formula  symmetry  case  method  V/N [Å3/atom]
InNbTe3  Pnma, #62  -  r2SCAN+rVV10  29
HfInBiSe  P-3m1  -  r2SCAN+rVV10  26
HfMo2O5  Pc, #7  -  r2SCAN meta-GGA  12
CaBi  P63/mmc, #194  without spin polarization  r2SCAN meta-GGA  34